RaBaPb in Pnma; HSE06; computed minimum direct energy gap: 0.15 eV